1. coloradoite (mercuric telluride): Stillinger-Weber (force field) bulk modulus B0 42 GPa [experiment: bulk modulus 42.3 GPa (zincblende)]
2. Ti₂CrN₃ in I4/mmm, -1.5% biaxial strain in the (001) plane: LDA atomic volume 8.6 Å³ per atom
3. La9Fe2Sn3 in P-3m1: PET-OMat-S (machine-learned potential) formation energy -0.40 eV atom⁻¹
4. Ru2Co3Si10 in R-3m: MACE-MPA-0 (machine-learned potential) bulk modulus B0 173 GPa
5. Pb2SnS3 in Pmmn, +0.5% biaxial strain in the (001) plane: HSE06 computed minimum direct energy gap 1.218 eV, energy relative to the unstrained structure 0.463 meV/atom, mean in-plane stress (negative in compression) 0.625 GPa
6. Al₄SnSe₈ in R3m: PET-MAD-S 1.6 (machine-learned potential) formation energy -0.83 eV atom⁻¹
7. PbSnBi2 in Fm-3m: MACE-MPA-0 (machine-learned potential) (remark: without LO-TO splitting) top zone-centre optical mode 64 1/cm
8. FePd₂Cu in I4/mmm, spins up-down-up-down: LDA computed band gap 0.00 eV
9. BaAuN in C2/c: HSE12s computed band gap 0.79 eV
10. NdAlH₆ in R3̄m: SevenNet-l3i5 (machine-learned potential) (remark: not the ground state) formation energy -0.28 eV atom⁻¹
11. SnGe₃ in R3m: PBEsol density of states within about 0.2 eV of the Fermi energy 0.064 states/eV per atom
12. Fe₃Ni in P6₃/mmc, at 8 GPa: vdW-DF-cx net magnetization 0.65 μ_B/atom
13. PtPd₂Cu in P4/mmm: r2SCAN second-order elastic constant C13 183.6 GPa, second-order elastic constant C33 249.4 GPa, second-order elastic constant C44 86.01 GPa, polycrystalline Poisson's ratio ν (Hill average) 0.369, longitudinal wave velocity of the polycrystalline aggregate 4.485 km/s, polycrystalline transverse sound velocity 2.042 km/s
14. Cs₂PdF₃Cl in Amm2: HSE06 atomic volume 27.2 Å³ per atom
15. TiW in I4₁/amd: r2SCAN computed band gap 0.00 eV
16. Ni₂SbAsO₈ in Imm2: HSE06 formation energy -1.16 eV atom⁻¹
17. MgHg₃S₂Se₂ in R3m, +2% biaxial strain in the (0001) plane: MS-B86bl R(589 nm) 26.00 %, index of refraction at 589 nm 2.872, imaginary part of the refractive index at 589 nm 0.730, index of refraction at 193 nm 2.233, imaginary part of the refractive index at 193 nm 1.505
18. Zr₄Hg in C2/m: PET-OMat-S (machine-learned potential) lowest zone-centre optic mode frequency (negative when imaginary) 77.86 1/cm
19. LiLa₂FeO₆ in R3̄, -0.75% uniaxial strain along [0001]: r2SCAN (remark: not the ground state) conduction-band effective mass 1.50 m₀
20. MgBi2Te4 in R-3m: optPBE-vdW conduction-band effective mass 0.13 m₀
21. HfPtS₄ in P1, at 1.5 GPa: rev-vdW-DF2 computed minimum direct energy gap 0.734 eV
22. Mg2NaAlSe4 in I-42m, on the lattice of Mg2AgAlSe4: MACE-MPA-0+D3(BJ) (machine-learned potential) Hill-averaged shear modulus GH 10.70 GPa, Young's modulus (Voigt–Reuss–Hill average) 30.04 GPa, second-order elastic constant C11 63.50 GPa, second-order elastic constant C12 46.55 GPa, second-order elastic constant C13 47.66 GPa, second-order elastic constant C33 58.19 GPa
23. ErNiGa₅ in P4/mmm, on the lattice of ScNiGa5: PBEsol density of states within about 0.2 eV of the Fermi energy 1.292 states/eV per atom, spin polarization around the Fermi energy -78.43 %, highest spin magnetic moment among all atomic sites 2.460 μB
24. BaCaPb4 in Pnma, +4.5% biaxial strain in the (010) plane, other dimensions held: HSE06 computed band gap 0.00 eV
25. tungsten diarsenide in I4/mcm: SevenNet-l3i5 (machine-learned potential) formation energy -0.01 eV atom⁻¹
26. PtNb2S6 in P1: r2SCAN+D3(BJ) density of states within about 0.4 eV of the Fermi energy 0.363 states/eV per atom, E − E(C2/m ordering) -2.133 meV/atom
27. LaNiBC in P41: PBE formation energy -0.35 eV atom⁻¹
28. Sr₆SbP₅ in P31m: r2SCAN+D3(BJ) (remark: doubtful: it includes the strain energy of another functional's geometry) formation energy -1.22 eV atom⁻¹
29. PbCo₂F₆ in P3̄1m: AM05 (remark: doubtful: it includes the strain energy of another functional's geometry) formation energy -1.75 eV atom⁻¹
30. Ba₂AuN in R3̄m: MS-B86bl computed band gap 0.73 eV
31. Ca₂ZrPt₇P₃ in I4̄m2: vdW-DF-cx (remark: doubtful: it includes the strain energy of another functional's geometry) formation energy -1.03 eV atom⁻¹
32. Pt₆GaGe in I4̄2m, -1.6% biaxial strain in the (001) plane: PBEsol density of states within about 0.2 eV of the Fermi energy 0.573 states/eV per atom, energy relative to the unstrained structure 6.154 meV/atom, mean in-plane stress (negative in compression) -3.999 GPa